triclinic ZrICl (P1) (P1 order) was studied in r2SCAN+D3(BJ)+SOC (remark: doubtful: it includes the strain energy of another functional's geometry), where its relative energy E_rel (reference: C2/m ordering) equals 36.01 meV atom⁻¹.

Within HISS, Hf4CN2 (P1) (P1 order with 75% unlike pairs) (remark: doubtful: it includes the strain energy of another functional's geometry) is found to have a relative energy E_rel (reference: C2/m ordering) of -24.14 meV atom⁻¹.

Within rev-vdW-DF2, triclinic WOBr2I2 (P-1) (P-1 order with 71% unlike pairs) is found to have a relative energy E_rel (reference: C2/m ordering) of 5.483 meV atom⁻¹.

Within optPBE-vdW, W2Rh2CoAl5 (P1) (Cm order) (remark: doubtful: it includes the strain energy of another functional's geometry) is found to have a relative energy E_rel (reference: C2/m ordering) of 0.769 meV atom⁻¹.

Within DFT-PBEsol, trigonal Y2BaSe3 (P-3m1) (P-3m1 order) (remark: doubtful) is found to have a relative energy E_rel (reference: C2/m ordering) of 20.17 meV atom⁻¹.

triclinic PdCo2Se4 (P1) (P1 order) was studied in HSEsol (remark: doubtful: it includes the strain energy of another functional's geometry), where its relative energy E_rel (reference: C2/m ordering) equals 35.08 meV atom⁻¹.

Within HISS, monoclinic Y2La4Ge3Se3 (Cm) (remark: doubtful: it includes the strain energy of another functional's geometry) is found to have a relative energy E_rel (reference: C2/m ordering) of -4.259 meV atom⁻¹.

orthorhombic PbZrSr2O6 (Pmna) was studied in TM, where its relative energy E_rel (reference: C2/m ordering) equals 3.090 meV atom⁻¹.

Within PET-OMAD-S (machine-learned potential), triclinic Al2Tl4MgCa2 (P-1) (P-1 order with 33% unlike pairs) is found to have a relative energy E_rel (reference: C2/m ordering) of 24.73 meV atom⁻¹.

Within DFT-HSE06, triclinic CrZr2HfC4 (P1) (P1 order) (remark: doubtful: it includes the strain energy of another functional's geometry) is found to have a relative energy E_rel (reference: C2/m ordering) of 28.59 meV atom⁻¹.

Within mBEEF, triclinic AgCuN2C2O2 (P-1) (P-1 order with 100% unlike pairs) (remark: doubtful: it includes the strain energy of another functional's geometry) is found to have a relative energy E_rel (reference: C2/m ordering) of -7.264 meV atom⁻¹.

Within rev-vdW-DF2, triclinic CdZnMg2O4 (P1) (Cm order) (remark: doubtful: it includes the strain energy of another functional's geometry) is found to have a relative energy E_rel (reference: C2/m ordering) of 3.828 meV atom⁻¹.

triclinic SnZnCu2O4 (P1) was studied in DFT-r2SCAN, where its relative energy E_rel (reference: C2/m ordering) equals 19.23 meV atom⁻¹.

triclinic Nb2VCr2N5 (P1) (P1 order) was studied in GAM (remark: doubtful: it includes the strain energy of another functional's geometry), where its relative energy E_rel (reference: C2/m ordering) equals 24.14 meV atom⁻¹.

triclinic Sb4As2SeS2 (P1) (P1 order) was studied in DFT-r2SCAN (remark: doubtful: it includes the strain energy of another functional's geometry), where its relative energy E_rel (reference: C2/m ordering) equals -4.229 meV atom⁻¹.

Within DFT-HSE06, triclinic SnCd2Pb2Se5 (P-1) (P-1 order with 60% unlike pairs) (remark: doubtful: it includes the strain energy of another functional's geometry) is found to have a relative energy E_rel (reference: C2/m ordering) of -9.683 meV atom⁻¹.